1. gaseous Ta(NtBu)(NH2)3, name: triamido(tert-butylimido)tantalum: binary-encounter-Bethe (BEB) theory on Hartree-Fock orbitals with an ωB97M-V threshold (remark: not checked against measurements; Hartree-Fock's electronic state may differ from DFT's) Maxwellian-averaged ionization rate coefficient at an electron temperature of 2 eV 8.6e-16 m³/s, Maxwellian-averaged ionization rate coefficient at an electron temperature of 3 eV 5.9e-15 m³/s, Maxwellian-averaged ionization rate coefficient at an electron temperature of 5 eV 3.5e-14 m³/s, Maxwellian-averaged ionization rate coefficient at an electron temperature of 10 eV 1.8e-13 m³/s
2. gaseous ScMe, name: methylscandium: binary-encounter-Bethe (BEB) theory on Hartree-Fock orbitals with an ωB97M-V threshold (remark: not checked against measurements; its ionization threshold is unsure; Hartree-Fock's electronic state may differ from DFT's; spin-contaminated) Maxwellian-averaged ionization rate coefficient at an electron temperature of 2 eV 2e-15 m³/s, Maxwellian-averaged ionization rate coefficient at an electron temperature of 3 eV 7.9e-15 m³/s, Maxwellian-averaged ionization rate coefficient at an electron temperature of 5 eV 2.8e-14 m³/s, Maxwellian-averaged ionization rate coefficient at an electron temperature of 10 eV 9e-14 m³/s
3. gaseous SiMe2(OSiH3), name: dimethyl(siloxo)silicon: binary-encounter-Bethe (BEB) theory on Hartree-Fock orbitals with an ωB97M-V threshold (remark: not checked against measurements) Maxwellian-averaged ionization rate coefficient at an electron temperature of 2 eV 5.9e-16 m³/s, Maxwellian-averaged ionization rate coefficient at an electron temperature of 3 eV 3.5e-15 m³/s, Maxwellian-averaged ionization rate coefficient at an electron temperature of 5 eV 2e-14 m³/s, Maxwellian-averaged ionization rate coefficient at an electron temperature of 10 eV 1e-13 m³/s
4. gaseous Co(SiH3)(CO)3, name: tricarbonyl(silyl)cobalt: binary-encounter-Bethe (BEB) theory on Hartree-Fock orbitals with an ωB97M-V threshold (remark: not checked against measurements; its ionization threshold is unsure; Hartree-Fock's electronic state may differ from DFT's) Maxwellian-averaged ionization rate coefficient at an electron temperature of 2 eV 4.8e-16 m³/s, Maxwellian-averaged ionization rate coefficient at an electron temperature of 3 eV 2.8e-15 m³/s, Maxwellian-averaged ionization rate coefficient at an electron temperature of 5 eV 1.6e-14 m³/s, Maxwellian-averaged ionization rate coefficient at an electron temperature of 10 eV 8.2e-14 m³/s
5. gaseous Si(SiH3)2, name: bis(silyl)silicon: binary-encounter-Bethe (BEB) theory on Hartree-Fock orbitals with an ωB97M-V threshold (remark: not checked against measurements) Maxwellian-averaged ionization rate coefficient at an electron temperature of 2 eV 7.3e-16 m³/s, Maxwellian-averaged ionization rate coefficient at an electron temperature of 3 eV 4.8e-15 m³/s, Maxwellian-averaged ionization rate coefficient at an electron temperature of 5 eV 2.6e-14 m³/s, Maxwellian-averaged ionization rate coefficient at an electron temperature of 10 eV 1.1e-13 m³/s
6. gaseous Si(iPr)Cl3, name: trichloro(isopropyl)silane: binary-encounter-Bethe (BEB) theory on Hartree-Fock orbitals with an ωB97M-V threshold (remark: not checked against measurements) Maxwellian-averaged ionization rate coefficient at an electron temperature of 2 eV 2.3e-16 m³/s, Maxwellian-averaged ionization rate coefficient at an electron temperature of 3 eV 2.5e-15 m³/s, Maxwellian-averaged ionization rate coefficient at an electron temperature of 5 eV 2e-14 m³/s, Maxwellian-averaged ionization rate coefficient at an electron temperature of 10 eV 1.2e-13 m³/s
7. gaseous AsO, name: arsenic monoxide: binary-encounter-Bethe (BEB) theory on Hartree-Fock orbitals with an ωB97M-V threshold (remark: not checked against measurements) Maxwellian-averaged ionization rate coefficient at an electron temperature of 2 eV 2.4e-16 m³/s, Maxwellian-averaged ionization rate coefficient at an electron temperature of 3 eV 1.5e-15 m³/s, Maxwellian-averaged ionization rate coefficient at an electron temperature of 5 eV 8e-15 m³/s, Maxwellian-averaged ionization rate coefficient at an electron temperature of 10 eV 3.7e-14 m³/s
8. gaseous Zr(NHMe)4, name: tetrakis(methylamido)zirconium: binary-encounter-Bethe (BEB) theory on Hartree-Fock orbitals with an ωB97M-V threshold (remark: not checked against measurements; Hartree-Fock's electronic state may differ from DFT's) Maxwellian-averaged ionization rate coefficient at an electron temperature of 2 eV 1.1e-15 m³/s, Maxwellian-averaged ionization rate coefficient at an electron temperature of 3 eV 6.9e-15 m³/s, Maxwellian-averaged ionization rate coefficient at an electron temperature of 5 eV 3.8e-14 m³/s, Maxwellian-averaged ionization rate coefficient at an electron temperature of 10 eV 1.8e-13 m³/s